{"compound": "AlCu2Ti3", "space_group": "No. 123", "system": "V(Al) (q = 0), relative to the pure elements, supercell of 24 atoms", "method": "DFT-r2SCAN", "formation energy [eV]": 3.52}
{"compound": "MgV4GaC2", "space_group": "P-6m2", "system": "neutral Ga-on-Mg antisite, 32-atom cell, from the pure elements", "method": "DFT-r2SCAN", "formation energy [eV]": -1.24}
{"compound": "Al4Fe8U", "space_group": "C2/m", "system": "neutral uranium-on-iron antisite (site 2 of 2), 26-atom host supercell, chemical potentials taken from the elemental phases", "method": "rMS-RPBEl", "remark": "doubtful: it includes the strain energy of another functional's geometry", "formation energy [eV]": -1.35}
{"compound": "PbSrTeO6", "space_group": "No. 149", "system": "Sr(i) (q = 0), relative to the pure elements, supercell of 27 atoms", "method": "rev-vdW-DF2", "remark": "doubtful: it includes the strain energy of another functional's geometry", "formation energy [eV]": -3.17}
{"compound": "WTa2Se4Te2", "space_group": "No. 156", "system": "V(Te) (q = 0) (site 2 of 2), relative to the pure elements, supercell of 36 atoms", "method": "vdW-DF-cx", "remark": "doubtful: it includes the strain energy of another functional's geometry", "formation energy [eV]": 2.34}
{"compound": "RuPd3La2Ge4", "space_group": "No. 115", "system": "V(Ge) (q = 0) (site 1 of 3), relative to the pure elements, supercell of 30 atoms", "method": "PET-OMat-S (machine-learned potential)", "formation energy [eV]": 1.16}
{"compound": "SnAu5Y6", "space_group": "No. 65", "system": "Y(i) (q = 0), relative to the pure elements, supercell of 36 atoms", "method": "DFT-HSE06", "remark": "doubtful: it includes the strain energy of another functional's geometry", "formation energy [eV]": 3.06}
{"compound": "Pt5ScP", "space_group": "No. 123", "system": "V(Sc) (q = 0), relative to the pure elements, supercell of 28 atoms", "method": "optB88-vdW", "remark": "doubtful: it includes the strain energy of another functional's geometry", "formation energy [eV]": 4.99}